Q: What does GGA-PBE give for the (001) surface of karrooite (MgTi2O5) (space group Cmcm) (4.9 Å film)?
A: The EA is 3.2 eV.